Computed values

(101) InPt2Sc3 surface (space group P4/mmm), 6.3 Å film
functional: r2SCAN+SOC
remark: doubtful
electronic density of states near the Fermi level (within about 0.2 eV): 0.889 states/eV per atom